Relaxed structures from a DFT study of the gas-phase abstraction PtCl2(CO)2 + GeH3 → PtCl(CO)2 + GeH3Cl

They can include metastable forms and fragments. Learned potentials proposed many of the starting structures.

The reactants' complex (2 C, 2 Cl, 1 Ge, 3 H, 2 O and 1 Pt atoms, doublet), relaxed in ωB97X-D3(BJ):
11
pbc="F F F"
Pt 0.212 0.397 -0.452
C -1.152 -0.654 -1.26
O -1.983 -1.274 -1.712
C 0.31 2.1 -1.794
O 0.397 3.058 -2.375
Cl 2.122 1.187 0.557
Cl -1.496 1.428 0.955
Ge 0.373 -1.304 1.281
H 1.58 -2.181 0.919
H -0.906 -2.16 1.263
H 0.541 -0.597 2.618
